1. reactant complex of the gas-phase abstraction Pt(CH3)2(cod) + O → Pt(CH2)(CH3)(cod) + OH, triplet; cod: 1,5-cyclooctadiene: ωB97M-V//ωB97X-D3(BJ) (remark: not checked against measurements) relative enthalpy ΔH at 298 K (isolated reactants taken as zero) -73.8 kJ mol⁻¹
2. CH3CCH* → CH3CC* + H* on Co/Si-terminated CoSi2(110): r2SCAN+rVV10//rev-vdW-DF2 (remark: the same calculation in rev-vdW-DF2 missed its lab check) energy barrier for the surface reaction from the adsorbed initial state 1.82 eV, transition-state energy relative to the gas-phase reactant -1.05 eV
3. amorphous In-Ga-Zn oxide (In:Ga:Zn = 3:2:1), O atom (neighbours Ga at 1.82 Å (which has 4 O), Zn at 1.95 Å (4 O), Ga at 1.98 Å (5 O)), defect-free, quenched sample 6: HSE06 ΔSCF on r2SCAN geometries (remark: not checked against measurements; a learned potential made the glass) O 1s binding energy relative to the average for oxygen in the defect-free film 0.15 eV
4. organosilicate glass (SiCOH) with CH3/Si = 1/3 (Si30C10O55H30 model), reaction Si-CH3 + H2S → Si-SH + CH4 of one molecule with one Si-CH3 bond, at one 1.84 Å bond picked for a low product, with the attacked Si bonded to 3 O and 1 C, and the leaving C to 3 H and 1 Si at angles of 110°, 111° and 112° to the bond, in the product: r2SCAN+rVV10 (remark: the glass is a bond-switching model) interatomic distance from the attacked Si center to the S of the reacting molecule 2.11 angstrom
5. aqueous cleavage of the Al-O bond of Al(OH)2(H2O)-OSi(OH)3 (a cluster model of a silicate of Al) by two HF, 3 further explicit waters, etchant at 1 mol/L, its parts already together, a path on which the metal first binds the new group: LC-ωPBE-D3(BJ)/SMD//B3LYP-D4 (remark: this method missed its lab check; includes the metal's uptake of water; the metal may hold too few waters; forms with a further bridge, which can be much lower, were left out) complexation free energy at 25 °C (reactant complex minus separated reactants) -36.6 kJ mol⁻¹, G_rel of the 1st intermediate (intact bond, new metal-bound group other than H2O, T = 25 °C, referenced to separated reactants) -68.2 kJ mol⁻¹
6. N on O's site near the interface of monoclinic HfO2(001) on amorphous SiO2, 0.5 Å into the monoclinic HfO2 from interface 2, at a site bonded to 2 Hf + 1 Si: HISS (remark: one site in one model; involves a charge at which the stack's own anions bond to each other; the same calculation in HSE06 missed its lab check) spacing of the (q/q−1) and (q+1/q) charge transition levels, U_eff = ε(q/q−1) − ε(q+1/q), at q = +1 -0.13 eV, spacing of the (q/q−1) and (q+1/q) charge transition levels, U_eff = ε(q/q−1) − ε(q+1/q), at q = 0 1.42 eV
7. a-InGaZnO4 (low density, 5.53 g/cc), O atom (neighbours Ga at 1.80 Å (which has 4 O), In at 2.13 Å (5 O), In at 2.20 Å (5 O); 2.74 Å from the defect) at an O vacancy (charge 0; the missing O was bonded to 2 In and 2 Ga; nearest metals Ga at 1.8 Å, In at 1.9 Å, Ga at 2.4 Å, In at 2.6 Å and Ga at 3.4 Å), 1 eV broadening, energy scale calibrated to ZnO's measured peak: r2SCAN with half a core hole (remark: such values missed their lab check; a learned potential made the glass) photon energy at which the O K-edge absorption cross section first reaches 0.25 Mb 531.94 eV, center of mass of the O K-edge XAS spectrum between 528 and 548 eV 538.48 eV, location of the 1st of 3 maxima in the O K-edge absorption cross-section 533.2 eV, hν at the 2nd of 3 O K-edge absorption maxima 535.7 eV, O K-edge absorption peak energy (3rd of 3 peaks) 543.4 eV
8. H-capped Ge(110) (H:Ge = 1:1 in the top layer) carrying 4.4 adsorbed O per nm², 1.36 nm² cell: RPBE//r2SCAN+rVV10 (remark: r2SCAN+rVV10 missed its lab check on level shifts) vacuum level offset between the modified and unmodified surfaces (modified minus unmodified), referenced to the bulk-like region of the slab 0.75 eV
9. cubic boron arsenide, C-vacancy pair (C_As–V_B), charge -1, C3v symmetry, local vibrational mode: the highest of 5, 2-fold degenerate: PBEsol at r2SCAN's lattice (remark: the ground state's spin is unsure; another spin is lower in r2SCAN) harmonic vibrational frequency (64-site supercell, single k-point) 903 1/cm
10. SiH3SiH2–H bond-breaking step Si2H6* → SiH3SiH2* + H* on Si-terminated Mo3Si(110) with 3.0 CO nm⁻² preadsorbed, 1.35 nm² cell: RPBE//rev-vdW-DF2 (remark: not checked against measurements; an adsorbate has partly split) reaction energy for separately adsorbed reactants and products -0.34 eV
11. regular As-As bond + 2 F, near the Al2O3/GaAs(001) interface, As-terminated, 1.0 Å into the GaAs from interface 1, the upper As-terminated (001) face of GaAs against Al2O3: r²SCAN (remark: one site in one model; a metastable level in HSE06; the passivant doesn't stay bonded at the defect; the defect moves or rebonds away from this site; the same calculation in HSE06 missed its lab check) (0/-1) charge transition level above the VBM of GaAs 0.25 eV
12. the gas-phase protolysis Ir(EtCp)(CO)2 + HCl → IrCl(CO)2 + EtCpH, EtCpH: 1-ethylcyclopentadiene: transition-state theory with Eckart tunneling on PW6B95-D3(BJ)//ωB97X-D3(BJ) (remark: the same calculation in ωB97M-V missed its lab check on rates; a lower saddle may exist) log10 k at 100 °C (high-pressure limit, k in cm³ molecule⁻¹ s⁻¹) -29.9, log10 k at 200 °C (high-pressure limit, k in cm³ molecule⁻¹ s⁻¹) -26.5, log10 k at 300 °C (high-pressure limit, k in cm³ molecule⁻¹ s⁻¹) -24.2, log10 k at 400 °C (high-pressure limit, k in cm³ molecule⁻¹ s⁻¹) -22.6